Calculated properties

Crystal & Symmetry & Functional & Atomic volume [Å³/atom] \\
\hline
SnCd2Se4 & Imma & r2SCAN+rVV10 & 26.4 \\